DFT results

At the HSE06 level, the (100) surface of Pt7Sn3 (C2/m) (22.8 Å film) shows a workfunction of 4.52 eV. At the r²SCAN+SOC level, the (110) surface of Y2AgSe (Cmcm) (11.7 Å film) shows a workfunction of 2.84 eV. At the r2SCAN level, the (0001) surface of VSn2 (P6222) (7.3 Å film) (remark: doubtful) shows a workfunction of 4.27 eV. At the r2SCAN level, the (10-11) facet of In3Se2 (R-3m) (3.5 Å thick film) (remark: doubtful) shows a workfunction of 4.14 eV.